When thermal atomic layer deposition of Ru on Ru(0001) from Ru(CH2CHCHCH2)(CO)3 and CH3CH(CH3)OH, with Ru(CH2CHCHCH2)(CO)3 dosed first (doses: 10 Pa for 2 s then 100 Pa for 10 s, with 5 s purges) is calculated with a mean-field microkinetic model on RPBE//rev-vdW-DF2 (worse than guessing on published processes) (remark: this model missed its lab check; the precursor already loosens a ligand as it lands; the model has no sink for the precursor's carbon, so any that stays limits growth; no growth of Ru, with solid C favoured; that may be false, as this functional puts deposition too far uphill), the net growth per cycle (GPC) of Ru at 100 °C is 0.00 atoms/nm², the net growth per cycle (GPC) of Ru at 200 °C is 0.00 atoms/nm², the net growth per cycle (GPC) of Ru at 300 °C is 0.00 atoms/nm² and the net growth per cycle (GPC) of Ru at 400 °C is 0.00 atoms/nm².